Computed values

According to MACE-MPA-0 (machine-learned potential), orthorhombic TiNiGe (space group Pnma, #62) (uniaxial strain ∥ [010]: -2%) has an energy relative to the unstrained cell of 2.182 meV/atom and a uniaxial stress, positive in tension of -2.447 GPa. According to DFT (r2SCAN), Ga2Al2BAs5 (space group R3m) (+1.5% biaxial strain in the (10-10) plane, other dimensions held) has an energy relative to the unstrained cell of 5.714 meV/atom and a mean in-plane stress, positive in tension of 2.800 GPa. At the PET-OMAD-S (machine-learned potential) level, TlHfS2Cl (space group P21/m) (-3% uniaxial strain along [010]) shows an energy relative to the unstrained cell of 5.783 meV/atom and a uniaxial stress, positive in tension of -2.469 GPa. At the PET-OMat-S+D3(BJ) (machine-learned potential) level, 2H-ScCuO2 (space group P63/mmc) (+2% uniaxial strain along [0001], other dimensions held) shows an energy relative to the unstrained cell of 5.919 meV/atom and a uniaxial stress, positive in tension of 7.350 GPa. At the rigid-ion Morse (force field) level, hexagonal Mg2ZnO3 (space group P-6m2, #187) (-1% biaxial strain parallel to (0001)) shows an energy relative to the unstrained cell of 1.988 meV/atom and a mean in-plane stress, positive in tension of -2.945 GPa. According to DFT (PBEsol), rhombohedral Pb2Ge2STe3 (space group R3m, #160) (+3.6% biaxial strain parallel to (0001)) has an energy relative to the unstrained cell of 16.62 meV/atom and a mean in-plane stress, positive in tension of 2.559 GPa. According to r2SCAN+D4, rhombohedral Zn2Ga2O5 (space group R3m, #160) (+1.5% biaxial strain parallel to (10-10)) has an energy relative to the unstrained cell of 3.541 meV/atom and a mean in-plane stress, positive in tension of 3.497 GPa. At the PET-MAD-S 1.6+D3(BJ) (machine-learned potential) level, tetragonal CsRbCd2P2 (space group P4mm, #99) (+0.8% biaxial strain parallel to (001)) shows an energy relative to the unstrained cell of 0.693 meV/atom and a mean in-plane stress, positive in tension of 0.470 GPa. At the r2SCAN+D3(BJ) level, zinc-blende MgSe (space group F-43m) (+2.4% biaxial strain in the (111) plane, other dimensions held) shows an energy relative to the unstrained cell of 10.69 meV/atom and a mean in-plane stress, positive in tension of 2.631 GPa. At the MACE-MPA-0 (machine-learned potential) level, rhombohedral CaYSeS (space group R3m, #160) (sheared by +2.4% between the [0001] and [1-100] axes) shows an energy relative to the unstrained cell of 2.440 meV/atom and a shear stress of 1.397 GPa. At the optB88-vdW level, rhombohedral BiAlO3 ((11-20)-plane biaxial strain: +2.4%, cell clamped out of plane) shows an energy relative to the unstrained cell of 11.38 meV/atom and a mean in-plane stress, positive in tension of 6.167 GPa. At the PET-OMat-S (machine-learned potential) level, trigonal Ca3S2Te (space group P-3m1, #164) (-2.25% biaxial strain parallel to (0001)) shows an energy relative to the unstrained cell of 8.056 meV/atom and a mean in-plane stress, positive in tension of -2.273 GPa. According to PET-OMat-S (machine-learned potential), Ni4N (space group Pm-3m) (-0.8% biaxial strain in the (001) plane) has an energy relative to the unstrained cell of 1.543 meV/atom and a mean in-plane stress, positive in tension of -3.028 GPa. According to DFT (PBEsol), monoclinic Ti2NbV2Fe (space group C2/m, #12) (-3% biaxial strain parallel to (100)) has an energy relative to the unstrained cell of 23.10 meV/atom and a mean in-plane stress, positive in tension of -8.508 GPa. According to PET-MAD-S 1.6 (machine-learned potential), chalcopyrite zinc silicon nitride ((110)-plane biaxial strain: +3%, cell clamped out of plane) has an energy relative to the unstrained cell of 27.37 meV/atom and a mean in-plane stress, positive in tension of 13.32 GPa. At the HISS level, trigonal In6P3AsSb2 (space group P3m1, #156) (uniaxial strain ∥ [1-100]: -1.5%, transverse dimensions constant) (remark: doubtful: the result may have an error that comes from the set-up or the analysis) shows an energy relative to the unstrained cell of 2.656 meV/atom and a uniaxial stress, positive in tension of -1.939 GPa. According to DFT (r2SCAN), orthorhombic GaAl3N3P (space group Amm2, #38) (uniaxial strain ∥ [010]: -1.5%, transverse dimensions constant) has an energy relative to the unstrained cell of 2.903 meV/atom and a uniaxial stress, positive in tension of -4.765 GPa. According to Stillinger-Weber (force field), monoclinic Zn4SSeTe2 (space group Cm, #8) (uniaxial strain ∥ [010]: -3%) has an energy relative to the unstrained cell of 8.476 meV/atom and a uniaxial stress, positive in tension of -3.671 GPa. According to rev-vdW-DF2, tetragonal LuMgNO (space group P4/mmm, #123) ((110)-plane biaxial strain: +3%, cell clamped out of plane) has an energy relative to the unstrained cell of 25.17 meV/atom and a mean in-plane stress, positive in tension of 10.42 GPa. At the rev-vdW-DF2 level, 2H-tungsten(IV) selenide (sheared by +3.6% between the [11-20] and [0001] axes) shows an energy relative to the unstrained cell of 1.344 meV/atom and a shear stress of 0.551 GPa. At the rev-vdW-DF2 level, TiSi2-type RuAl2 (-0.5% biaxial strain parallel to (100)) shows an energy relative to the unstrained cell of 0.830 meV/atom and a mean in-plane stress, positive in tension of -1.922 GPa. According to DFT (r2SCAN), rhombohedral BeZn3Te4 (space group R3m, #160) (sheared by +6.75% between the [1-100] and [0001] axes) has an energy relative to the unstrained cell of 9.933 meV/atom and a shear stress of 1.767 GPa. At the PET-OMat-S+D3(BJ) (machine-learned potential) level, tetragonal Cs2MoOF5 (space group I4mm, #107) (-3.6% biaxial strain parallel to (001)) shows an energy relative to the unstrained cell of 3.690 meV/atom and a mean in-plane stress, positive in tension of -0.791 GPa. At the PET-OMAD-S (machine-learned potential) level, tetragonal PdNiGe (space group P4/nmm, #129) (+1.5% biaxial strain parallel to (110)) shows an energy relative to the unstrained cell of 5.507 meV/atom and a mean in-plane stress, positive in tension of 4.341 GPa.